Simulation summary

Task: estimate the linear response in r²SCAN result for Ti2Nb3MoC6 [C2/m].
Answer: electron-phonon coupling parameter λel-ph 0.95

Q: What does linear response in r²SCAN give for N3YZr2 [P4/mmm] (spin-orbit: if heavy)?
A: The electron-phonon coupling parameter λel-ph is 0.81.

Task: estimate the linear response in r²SCAN result for C3N2Nb2Ti3 [P6_3mc].
Answer: electron-phonon coupling parameter λel-ph 0.59

Q: What does linear response in r²SCAN give for C7Hf4Sc2 [I4/mmm]?
A: The electron-phonon coupling parameter λel-ph is 0.37.

Q: What does linear response in r²SCAN give for AuSn3Sr3 [C2/m]?
A: The electron-phonon coupling parameter λel-ph is 0.28.

Q: What does linear response in r²SCAN give for C2HfSc [R-3m]?
A: The electron-phonon coupling parameter λel-ph is 0.40.

Q: What does linear response in r²SCAN give for NbO5Ti4 [C2/m] (spin-orbit: if heavy)?
A: The electron-phonon coupling parameter λel-ph is 0.83.

Task: estimate the linear response in r²SCAN result for CaNiBN [P4/nmm] (spin-orbit: if heavy).
Answer: electron-phonon coupling parameter λel-ph 0.37

Q: What does linear response in r²SCAN give for AlB2 [P6/mmm] (spin-orbit: if heavy)?
A: The electron-phonon coupling parameter λel-ph is 0.47.

Q: What does linear response in r²SCAN give for In3S4 [C2/m]?
A: The electron-phonon coupling parameter λel-ph is 0.64.

Q: What does linear response in PBEsol give for In2SbTe4 [R-3m]?
A: The electron-phonon coupling parameter λel-ph is 0.49.

Task: estimate the linear response in PBEsol result for TiVAl4B12 [P6mm].
Answer: electron-phonon coupling parameter λel-ph 0.48